Computed values

Task: estimate the r2SCAN result for Nb3V8W (space group P3m1).
Answer: Nb 4d projected DOS at the Fermi level (states/eV per Nb atom) 0.25, V 3d projected DOS at the Fermi level (states/eV per V atom) 0.64 and W 5d projected DOS at the Fermi level (states/eV per W atom) 0.24

Q: What does r2SCAN give for CuIr4Ti5 (space group P4/mmm)?
A: The Ti 3d projected DOS at the Fermi level (states/eV per Ti atom) is 1.07, the Ir 5d projected DOS at the Fermi level (states/eV per Ir atom) is 0.82 and the Cu 3d projected DOS at the Fermi level (states/eV per Cu atom) is 0.16.

Task: estimate the r2SCAN result for CuHf3N (space group Cmcm).
Answer: Hf 5d projected DOS at the Fermi level (states/eV per Hf atom) 0.79, Cu 3d projected DOS at the Fermi level (states/eV per Cu atom) 0.17 and N 2p projected DOS at the Fermi level (states/eV per N atom) 0.046

Q: What does r2SCAN give for Hf4C2TeS (space group P-6m2)?
A: The Hf 5d projected DOS at the Fermi level (states/eV per Hf atom) is 0.28, the C 2p projected DOS at the Fermi level (states/eV per C atom) is 0.030, the Te 5s projected DOS at the Fermi level (states/eV per Te atom) is 0.006, the Te 5p projected DOS at the Fermi level (states/eV per Te atom) is 0.033 and the S 3p projected DOS at the Fermi level (states/eV per S atom) is 0.021.

Q: What does r2SCAN give for Ga3Ni5Si2 (space group Cmcm)?
A: The Ni 3d projected DOS at the Fermi level (states/eV per Ni atom) is 0.42, the Ga 4s projected DOS at the Fermi level (states/eV per Ga atom) is 0.033, the Ga 4p projected DOS at the Fermi level (states/eV per Ga atom) is 0.18 and the Si 3p projected DOS at the Fermi level (states/eV per Si atom) is 0.21.

Q: What does r2SCAN give for Ga2RuHf (space group P21/m)?
A: The Hf 5d projected DOS at the Fermi level (states/eV per Hf atom) is 0.57, the Ru 4d projected DOS at the Fermi level (states/eV per Ru atom) is 0.80, the Ga 4s projected DOS at the Fermi level (states/eV per Ga atom) is 0.025 and the Ga 4p projected DOS at the Fermi level (states/eV per Ga atom) is 0.20.

Q: What does r2SCAN give for Al6AgPdBa2 (space group R-3m)?
A: The Ba 5d projected DOS at the Fermi level (states/eV per Ba atom) is 0.29, the Pd 4d projected DOS at the Fermi level (states/eV per Pd atom) is 0.082, the Ag 4d projected DOS at the Fermi level (states/eV per Ag atom) is 0.060 and the Al 3p projected DOS at the Fermi level (states/eV per Al atom) is 0.19.

Task: estimate the r2SCAN result for InSc6Si2 (space group Immm).
Answer: Sc 3d projected DOS at the Fermi level (states/eV per Sc atom) 0.87, In 5s projected DOS at the Fermi level (states/eV per In atom) 0.009, In 5p projected DOS at the Fermi level (states/eV per In atom) 0.12 and Si 3p projected DOS at the Fermi level (states/eV per Si atom) 0.12

Task: estimate the r2SCAN result for CaAu9Bi2 (space group R-3m).
Answer: Ca 3d projected DOS at the Fermi level (states/eV per Ca atom) 0.32, Au 5d projected DOS at the Fermi level (states/eV per Au atom) 0.087, Bi 6s projected DOS at the Fermi level (states/eV per Bi atom) 0.031 and Bi 6p projected DOS at the Fermi level (states/eV per Bi atom) 0.67

Task: estimate the r2SCAN result for Pd3Sc2La (space group P4/mmm).
Answer: La 5d projected DOS at the Fermi level (states/eV per La atom) 1.34, La 4f projected DOS at the Fermi level (states/eV per La atom) 0.15, Sc 3d projected DOS at the Fermi level (states/eV per Sc atom) 0.79 and Pd 4d projected DOS at the Fermi level (states/eV per Pd atom) 0.17

Q: What does r2SCAN give for Pd3CaSi2 (space group P6/mmm)?
A: The Ca 3d projected DOS at the Fermi level (states/eV per Ca atom) is 0.43, the Pd 4d projected DOS at the Fermi level (states/eV per Pd atom) is 0.19 and the Si 3p projected DOS at the Fermi level (states/eV per Si atom) is 0.41.

Task: estimate the r²SCAN+rVV10 result for Al2Sr3Sb4 (space group C2/m).
Answer: Sr 4d projected DOS at the Fermi level (states/eV per Sr atom) 0.016, Al 3p projected DOS at the Fermi level (states/eV per Al atom) 0.019, Sb 5s projected DOS at the Fermi level (states/eV per Sb atom) 0.003 and Sb 5p projected DOS at the Fermi level (states/eV per Sb atom) 0.040

Q: What does r2SCAN give for Ga3Co5Mn2 (space group R-3m)?
A: The Mn 3d projected DOS at the Fermi level (states/eV per Mn atom) is 0.41, the Co 3d projected DOS at the Fermi level (states/eV per Co atom) is 0.55, the Ga 4s projected DOS at the Fermi level (states/eV per Ga atom) is 0.020 and the Ga 4p projected DOS at the Fermi level (states/eV per Ga atom) is 0.18.

Q: What does r2SCAN give for La3Ga4Ge4 (space group P2/m)?
A: The La 5d projected DOS at the Fermi level (states/eV per La atom) is 0.23, the La 4f projected DOS at the Fermi level (states/eV per La atom) is 0.056, the Ga 4s projected DOS at the Fermi level (states/eV per Ga atom) is 0.015, the Ga 4p projected DOS at the Fermi level (states/eV per Ga atom) is 0.066, the Ge 4s projected DOS at the Fermi level (states/eV per Ge atom) is 0.007 and the Ge 4p projected DOS at the Fermi level (states/eV per Ge atom) is 0.079.

Q: What does r2SCAN give for AlCo2Dy6 (space group Immm)?
A: The Dy 5d projected DOS at the Fermi level (states/eV per Dy atom) is 0.59, the Co 3d projected DOS at the Fermi level (states/eV per Co atom) is 0.44 and the Al 3p projected DOS at the Fermi level (states/eV per Al atom) is 0.31.

Q: What does r2SCAN give for SnNi12Ti3 (space group P4/mmm)?
A: The Ti 3d projected DOS at the Fermi level (states/eV per Ti atom) is 0.080, the Ni 3d projected DOS at the Fermi level (states/eV per Ni atom) is 0.082, the Sn 5s projected DOS at the Fermi level (states/eV per Sn atom) is 0.014 and the Sn 5p projected DOS at the Fermi level (states/eV per Sn atom) is 0.22.

Task: estimate the r2SCAN result for SnNiMg (space group Pnma).
Answer: Ni 3d projected DOS at the Fermi level (states/eV per Ni atom) 0.47, Sn 5s projected DOS at the Fermi level (states/eV per Sn atom) 0.047 and Sn 5p projected DOS at the Fermi level (states/eV per Sn atom) 0.51

Q: What does r2SCAN give for Ga2Zn2Au2Ca (space group R-3m)?
A: The Ca 3d projected DOS at the Fermi level (states/eV per Ca atom) is 0.34, the Au 5d projected DOS at the Fermi level (states/eV per Au atom) is 0.070, the Zn 3d projected DOS at the Fermi level (states/eV per Zn atom) is 0.007, the Ga 4s projected DOS at the Fermi level (states/eV per Ga atom) is 0.036 and the Ga 4p projected DOS at the Fermi level (states/eV per Ga atom) is 0.48.

Task: estimate the r2SCAN result for ZrAs (space group R3m).
Answer: Zr 4d projected DOS at the Fermi level (states/eV per Zr atom) 0.42, As 4s projected DOS at the Fermi level (states/eV per As atom) 0.003 and As 4p projected DOS at the Fermi level (states/eV per As atom) 0.026

Task: estimate the r²SCAN+rVV10 result for MoV3Se8 (space group Pm).
Answer: V 3d projected DOS at the Fermi level (states/eV per V atom) 0.17, Mo 4d projected DOS at the Fermi level (states/eV per Mo atom) 0.45 and Se 4p projected DOS at the Fermi level (states/eV per Se atom) 0.048

Task: estimate the r2SCAN result for CaAuZn4 (space group Cmcm).
Answer: Ca 3d projected DOS at the Fermi level (states/eV per Ca atom) 0.71, Au 5d projected DOS at the Fermi level (states/eV per Au atom) 0.055 and Zn 3d projected DOS at the Fermi level (states/eV per Zn atom) 0.006

Q: What does r2SCAN give for Pt2Mg3Y (space group Pmc21)?
A: The Y 4d projected DOS at the Fermi level (states/eV per Y atom) is 0.85 and the Pt 5d projected DOS at the Fermi level (states/eV per Pt atom) is 0.14.

Task: estimate the r2SCAN result for GaRh3CaGe (space group P-6m2).
Answer: Ca 3d projected DOS at the Fermi level (states/eV per Ca atom) 0.16, Rh 4d projected DOS at the Fermi level (states/eV per Rh atom) 0.52, Ga 4s projected DOS at the Fermi level (states/eV per Ga atom) 0.040, Ga 4p projected DOS at the Fermi level (states/eV per Ga atom) 0.35, Ge 4s projected DOS at the Fermi level (states/eV per Ge atom) 0.043 and Ge 4p projected DOS at the Fermi level (states/eV per Ge atom) 0.35

Q: What does r2SCAN give for Nb2MoRu (space group P4/mmm)?
A: The Nb 4d projected DOS at the Fermi level (states/eV per Nb atom) is 0.29, the Mo 4d projected DOS at the Fermi level (states/eV per Mo atom) is 0.30 and the Ru 4d projected DOS at the Fermi level (states/eV per Ru atom) is 0.30.